First-principles data

Calculations on Ni2AuIn [P6mm] with HSEsol yield a DOS near EF (about ±0.4 eV) of 0.442 states/eV per atom.
With HSE06, we obtain for the point defect Zn_Ga in Cu₃Ga₂Y [P6/mmm] (1/12 substitution) a DOS near EF (about ±0.4 eV) of 0.390 states/eV per atom.
With HISS, we obtain for the point defect V_Cu (q = 0) (site 4 of 5) in Au₃Cu₅Sn₈ [P3m1] (cell size N_atoms = 48) a DOS near EF (about ±0.4 eV) of 0.288 states/eV per atom.
With HSE06, we obtain for the point defect Zn_In in CoF₆In [R3̄] (1/4 substitution) a DOS near EF (about ±0.4 eV) of 0.018 states/eV per atom, a total spin magnetic moment of the cell of 17 μB and a largest atomic spin magnetic moment of 3.625 μB.
With r²SCAN+rVV10, we obtain for the point defect P_Sb (site 2 of 3) in delta-Sb₂Te (1/24 substitution) a DOS near EF (about ±0.4 eV) of 0.156 states/eV per atom.
Calculations on a neutral Au-on-Sn antisite in AgAu3Sn [C2/c] (30-atom cell) with r2SCAN (remark: doubtful: this method may have relaxed the cell to another structure than the given one) yield a DOS near EF (about ±0.4 eV) of 0.288 states/eV per atom.
With r²SCAN-L, we obtain for the point defect Ag_In (site 1 of 4) in CaIn₉Y₂ [P4/mmm] (1/18 substitution) a DOS near EF (about ±0.4 eV) of 0.428 states/eV per atom.
With PBEsol, we obtain for the point defect Cl_B in B₂La₃Rh₉Sb [P3̄m1] (1/4 substitution) a DOS near EF (about ±0.4 eV) of 0.622 states/eV per atom.
Calculations on Hf₃Se₅Te₃Ti [P3m1] with rev-vdW-DF2 yield a DOS near EF (about ±0.4 eV) of 0.315 states/eV per atom.
Calculations on the point defect In_Fe in AlCo₂Fe [Fm3̄m] (1/8 substitution) with r2SCAN yield a DOS near EF (about ±0.4 eV) of 0.490 states/eV per atom, a spin polarisation near the Fermi level of -17.32 %, a total spin magnetic moment of the cell of 35.55 μB and a largest atomic spin magnetic moment of 2.970 μB.
Calculations on C substituting for P (site 1 of 2) in Y5P4Sb [R-3m] (1 in 12) with BEEF-vdW yield a DOS near EF (about ±0.4 eV) of 0.191 states/eV per atom.
Calculations on a neutral N interstitial in Pt4Cu3Sn [I4/mmm] (32-atom cell) with HSE06 yield a DOS near EF (about ±0.4 eV) of 0.276 states/eV per atom.